Computed values

crystal	symmetry	theory	ΔE_f [eV per atom]
monoclinic rubidium mercury fluoride RbHgF4	C2/c, monoclinic	DFT-r2SCAN	-1.92
Ca2Pd3Bi	R-3m	DFT-r2SCAN	-0.68